DFT results

| Compound | System | Functional | Remark | Switching barrier [meV per formula unit] | Energy of the reversed state relative to the start, with the dopants left in place [meV per formula unit] | Spontaneous polarization (half the charge switched along c) [μC/cm²] |
|---|---|---|---|---|---|---|
| Ge-alloyed polar Pca2₁ ZrO2 with Ge on 6.25% of cation sites | uniform switching with polar-spacer interchange, (111) film, ε_biax = +1%, one quasirandom Zr30Ge2O64 cell | DFT-PBEsol | not checked against measurements | 15.6 | 0.0 | 42.1 |